First-principles data

| compound | space group | case | method | remark | result |
|---|---|---|---|---|---|
| Al-doped polar orthorhombic HfO2 (Pca2₁) with Al on 6.25% of cation sites and charge-compensating vacancies on 1.56% of O sites | - | epitaxial constraint: polar phase (001), biaxial strain 0%, orientation of lowest energy for this phase, 1 SQS, Hf30Al2O63 | HSE06 on r²SCAN+rVV10 geometries | not checked against measurements | calculated band gap Eg (counting any defect levels) 5.4 eV |
| tin-doped ZrO2 in the polar Pca2_1 phase, Sn on 18.8% of cation sites | - | stress-free, Zr26Sn6O64 SQS supercell, one configuration | HSE06 on r²SCAN+rVV10 geometries | not checked against measurements | calculated band gap Eg (counting any defect levels) 5.1 eV |
| tetragonal (P42/nmc) HfO2 with La on 6.25% of the cation sites and compensating vacancies on 1.56% of the O sites | - | clamped to the polar phase's (111) plane at -3% biaxial strain, in its own lowest orientation, one quasi-random Hf30La2O63 cell | HSE06 on r²SCAN+rVV10 geometries | not checked against measurements; the tetragonal cell is distorted, and is tetragonal only on average | calculated band gap Eg (counting any defect levels) 5.9 eV |
| PbZrO3 | R3c | - | DD-PBE0 on r²SCAN+rVV10 geometries | - | calculated band gap Eg 4.2 eV |
| titanium-doped Hf0.5Zr0.5O2 in the polar Pca2_1 phase, Ti on 25% of cation sites | - | cell relaxed to zero stress, single Hf12Zr12Ti8O64 SQS, all units switched together through Pbcm, oxygen penetrating the cation planes | HSE06 on r²SCAN+rVV10 geometries | - | calculated band gap Eg (at the transition state) 4.3 eV |
| 5-layer stack of WS2 in AbA BaB AcA CaC AcA stacking | - | bottom-up stacking notation, uppercase anions | rev-vdW-DF2 with spin-orbit coupling | not checked against measurements | calculated band gap Eg 1.0 eV |
| monoclinic (P21/c) Hf0.5Zr0.5O2 with Sc on 6.25% of the cation sites and compensating vacancies on 1.56% of the O sites | - | clamped to the polar phase's (111) plane at 0% biaxial strain, in its own lowest orientation, one quasi-random Hf15Zr15Sc2O63 cell | HSE06 on r²SCAN+rVV10 geometries | not checked against measurements; the monoclinic phase is strongly distorted | calculated band gap Eg (counting any defect levels) 5.4 eV |
| P21/c ZrO2 with 6.25% of the cations replaced by Ca, charge-balanced by O vacancies at 3.12% site concentration | - | epitaxial constraint: polar phase (001), biaxial strain -2%, orientation of lowest energy for this phase, 1 SQS, Zr30Ca2O62 | HSE06 on r²SCAN+rVV10 geometries | not checked against measurements; the monoclinic phase is strongly distorted | calculated band gap Eg (counting any defect levels) 5.1 eV |